| crystal | symmetry | system | theory | result | lab value |
|---|---|---|---|---|---|
| rhombohedral Pb₂SeTe | #166 | (112̄0) face, 8.8 Å thick | HSE06@PBE | ionization energy 4.9 eV | - |
| monoclinic Al₄Mg₃ | #12 | - | DFT-LDA | volume per atom 18 Å³ per atom | - |
| tetragonal silica (SiO₂) | #119 | - | PBE0@PBE | theoretical largest gap near E_F 8.231 eV; theoretical highest occupied to lowest unoccupied eigenvalue gap 8.231 eV | SiO2 (quartz, P3121): band gap = 9.0 eV (approximate) |
| triclinic In₃N₁₃Sc₆Si₂Y₆ | #1 | two widely spaced dopants | DFT (PBEsol) | d_min(Si–Si) 5.741 Å | - |
| monoclinic Al₆As₅P | #8 | - | DFT (PBE) | formation energy from the elements -0.5 eV atom⁻¹ | - |
| rock-salt niobium carbide | - | (001) face, 6.7 Å thick | optB88-vdW | electronic DOS in a window of about ±0.2 eV centered on the Fermi energy 0.398 states/eV per atom | - |
| rhombohedral GST124 (GeSb₂Te₄) | #160 | sulfur-on-tellurium substitution (next to 3 Sb), on 1 of 16 sublattice sites | DFT-LDA | theoretical highest occupied to lowest unoccupied eigenvalue gap 0.152 eV | - |
| orthorhombic C₂NbTa | #25 | - | DFT (PBEsol) | lattice parameter a 2.858 Å; lattice constant b 3.027 Å; c 5.243 Å | - |